Crystal  Space group  Theory  Result
AgMnBr4  C2/m  r²SCAN+U+rVV10  exfoliation energy (E_exf) 13.8 meV Å⁻²; layer exfoliation energy (ΔE_exf) 61 meV per atom; N(E_F) of the monolayer 0.48 per eV per atom; monolayer work function 6.70 eV
arsenic(III) selenide  R-3m, no. 166  r²SCAN+rVV10  exfoliation energy (E_exf) 20.9 meV Å⁻²; layer exfoliation energy (ΔE_exf) 51 meV per atom; monolayer ionization energy 5.48 eV; electron affinity of the monolayer 4.57 eV